First-principles data

Compound & Space group & System & lab value & Method & Remark & Formation energy from the elements [eV atom⁻¹] \\
\hline
BiSbTe3 & P2/m & - & - & PBEsol+D3(BJ) & doubtful: it includes the strain energy of another functional's geometry & -0.1 \\
Ca6As2ICl2Br3 & Pmm2 & - & - & SevenNet-l3i5 (machine-learned potential) & - & -1.8 \\
Mn3As2 & C2/m & - & - & GGA-PBE & doubtful: it includes the strain energy of another functional's geometry & -0.1 \\
ordered Cd0.5Zn0.5Cl2 & C2/m & nanosheet, 1L nanosheet & - & RPBE+D3 & doubtful: it includes the strain energy of another functional's geometry & -1.1 \\
AlGa2InSb3As & Cm & - & - & SevenNet-l3i5 (machine-learned potential) & - & -0.2 \\
AlN & - & - & formation enthalpy = -76.47 kcal/mol, or -1.658 eV/atom (single crystal, 298.15 K, direct nitridation calorimetry) & r2SCAN+D4 & - & -1.7 \\
Al2GaInO6 & Cm & - & - & PBEsol+D3(BJ) & doubtful: it includes the strain energy of another functional's geometry & -2.4 \\
RhZn5Ti2 & I4/mmm & - & - & LAK & doubtful: it includes the strain energy of another functional's geometry & -0.2 \\
Co3Ti2HfGe2Si & Pm & - & - & GGA-PBE & doubtful: it includes the strain energy of another functional's geometry & -0.6 \\
GaIn2AsSb2 & Imm2 & - & - & r²SCAN & doubtful: it includes the strain energy of another functional's geometry & -0.3 \\
FeCo3 & Pm-3m & - & - & GGA-PBE & - & 0.0 \\
SnNbSeS3 & Pm & - & - & rVV10 & doubtful: it includes the strain energy of another functional's geometry & -0.7 \\
rhombohedral AlLaO3 & - & - & formation enthalpy = -1801.6 kJ/mol (perovskite, 298 K) & BLYP & doubtful: it includes the strain energy of another functional's geometry & -3.4 \\
MgZnI4 & P2/m & - & - & rev-vdW-DF2 & - & -1.1 \\
chalcopyrite SnCdAs2 & - & - & formation enthalpy = -60.7 kJ/mol & LDA & - & -0.1 \\
HgCd5S3Te3 & P3m1 & - & - & PET-OMat-S (machine-learned potential) & - & -0.4 \\
IrRu3 & Imm2 & - & - & GGA-PBEsol & - & 0.0 \\
Ni2AsI & P-6m2 & - & - & PET-OMat-S (machine-learned potential) & - & 0.0 \\
HfSi2N4 & Cc & - & - & GGA-PBE & doubtful: it includes the strain energy of another functional's geometry & -1.0 \\
SbI3Cl8 & P-1 & - & - & SevenNet-l3i5 (machine-learned potential) & doubtful: it includes the strain energy of another functional's geometry & -0.5 \\
ordered BaSi1.25Ge0.75 & C2 & - & - & LDA & doubtful: it includes the strain energy of another functional's geometry & -0.5 \\
ReMo2S3Se3 & Cm & nanosheet, 1L nanosheet & - & r2SCAN+D3(BJ) & - & -0.6 \\
CdH2 & Fm-3m & - & - & PET-OMat-S (machine-learned potential) & - & 0.5 \\
orthorhombic PbCsBr3 & - & - & - & LDA & doubtful: it includes the strain energy of another functional's geometry & -1.7 \\
Zn2CdSe3 & P3m1 & - & - & PET-OMAD-S (machine-learned potential) & - & -0.6 \\
Ti2CN & R-3m & - & - & GGA-PBE & - & -1.4 \\
E-phase NiTiSi & - & - & - & LDA & doubtful: it includes the strain energy of another functional's geometry & -0.9 \\
Cd3SSeTe & Cm & - & - & AM05 & - & -0.5 \\
EuIn2Bi2 & P-3m1 & - & - & PET-OMat-S (machine-learned potential) & - & -0.3 \\
Ta2InScO8 & P2 & - & - & RPBE & doubtful: it includes the strain energy of another functional's geometry & -2.6 \\
Mg6SbPAs2 & Fmm2 & - & - & PET-OMat-S (machine-learned potential) & - & -0.5 \\
orthorhombic PdSi & - & - & formation enthalpy = -57.8 kJ/mol & LDA & doubtful: it includes the strain energy of another functional's geometry & -0.6 \\